First-principles data

Ru in P63/mmc, free-standing 0.95 nm thick (11-20) film, 7 atomic layers
functional: PBEsol on rescaled r2SCAN geometries
remark: this method missed its lab check on elements' work functions
electron work function: 4.54 eV

CH₃C-covered Si-terminated CoSi₂(111), in-plane cell area 1.12 nm²
functional: rev-vdW-DF2
remark: the surface itself rearranges
work function of the adsorbate-covered surface at 3.6 per nm²: 4.04 eV
mean net charge per adsorbate from Bader analysis, coverage 3.6 per nm²: -1.18 e
work function of the adsorbate-covered surface at 5.4 per nm²: 4.07 eV
mean net charge per adsorbate from Bader analysis, coverage 5.4 per nm²: -1.35 e
work function of the adsorbate-covered surface at 6.3 per nm²: 3.98 eV
mean net charge per adsorbate from Bader analysis, coverage 6.3 per nm²: -1.43 e

surface-bound N(CH₃)₂ layer on (010)-oriented ScSi with scandium–silicon termination (unit cell with c < a < b), in-plane cell area 1.16 nm²
functional: rev-vdW-DF2
remark: the surface itself rearranges; a forced packing, past saturation; the program warned about an electronic state
work function of the adsorbate-covered surface at 6.9 per nm²: 3.34 eV
mean net charge per adsorbate from Bader analysis, coverage 6.9 per nm²: -0.64 e

adsorbed layer of SiH₃ on Si-terminated MnP-type RhSi(011), indexed with b < a < c, in-plane cell area 1.58 nm²
functional: rev-vdW-DF2
remark: at best metastable in rev-vdW-DF2
work function of the adsorbate-covered surface at 0.6 per nm²: 4.77 eV
mean net charge per adsorbate from Bader analysis, coverage 0.6 per nm²: 0.23 e
work function of the adsorbate-covered surface at 8.2 per nm²: 4.88 eV
mean net charge per adsorbate from Bader analysis, coverage 8.2 per nm²: 0.11 e
work function of the adsorbate-covered surface at 8.8 per nm²: 4.96 eV
mean net charge per adsorbate from Bader analysis, coverage 8.8 per nm²: 0.14 e

CuAl₂ in I4/mcm, free-standing wire, 0.49 nm across and running along [110],, 11 atoms per unit cell, composition Al₇Cu₄
functional: RPBE on rescaled r2SCAN geometries
remark: this method missed its lab check on elements' work functions; partly reconstructed from the ideal cut
electron work function: 4.07 eV

layer of adsorbed CN on the Si-terminated PtSi(011) slab (axes labelled so that b < a < c), in-plane cell area 1.58 nm²
functional: rev-vdW-DF2
work function of the adsorbate-covered surface at 10.1 per nm²: 8.22 eV
mean net charge per adsorbate from Bader analysis, coverage 10.1 per nm²: -0.69 e

NiAl in Pm3̄m, freestanding 1.07-nm-thick (111)-oriented thin film, ordered array of 7.1 nitrogen adatoms per nm² on the upper face of 13 atomic layers ending in aluminum on both sides
functional: RPBE on rescaled r2SCAN geometries
remark: this method missed its lab check on elements' work functions
mean work function φ (upper and lower surfaces): 4.30 eV

an adlayer of NO on Cu(111), 0.9 nm² cell
functional: rev-vdW-DF2
work function of the adsorbate-covered surface at 8.9 per nm²: 6.07 eV
mean net charge per adsorbate from Bader analysis, coverage 8.9 per nm²: -0.46 e
work function of the adsorbate-covered surface at 11.1 per nm²: 6.17 eV
mean net charge per adsorbate from Bader analysis, coverage 11.1 per nm²: -0.43 e
work function of the adsorbate-covered surface at 13.3 per nm²: 5.79 eV
mean net charge per adsorbate from Bader analysis, coverage 13.3 per nm²: -0.37 e

Cl adsorbed on clean Pt(111), coverage 1.2 nm⁻², surface area of 0.80 nm² per cell
functional: r2SCAN+rVV10
remark: r2SCAN+rVV10's magnetism here may be an artefact; this method missed its lab check on level shifts
φ: 5.61 eV
Φ(modified) − Φ(unmodified): -0.18 eV

pseudomorphically strained V thin film on an adsorbate-free MgO(100) substrate, 2 ML
functional: r2SCAN+rVV10
E_vac − EF: 3.38 eV
nearest-neighbour distance between first-layer atoms and substrate O atoms: 2.16 Å
first-layer Bader charge per atom: 0.05 e
magnitude of the Hirshfeld spin moment per top-layer atom: 2.08 Bohr magnetons
surface-layer d-band centre with respect to the Fermi level: 0.78 eV

epitaxial Ru film lattice-matched in plane to single-layer MoS₂, 1 ML
functional: r2SCAN+rVV10
E_vac − EF: 4.87 eV
nearest-neighbour distance between first-layer atoms and substrate S atoms: 2.28 Å
first-layer Bader charge per atom: 0.23 e
magnitude of the Hirshfeld spin moment per top-layer atom: 1.25 Bohr magnetons
surface-layer d-band centre with respect to the Fermi level: -1.40 eV

NiSi₂ in Fm3̄m, free-standing wire, 1.66 nm across and running along [100],, 90 atoms per unit cell, composition Ni₃₀Si₆₀
functional: r2SCAN meta-GGA
remark: this method missed its lab check on elements' work functions
electron work function: 4.74 eV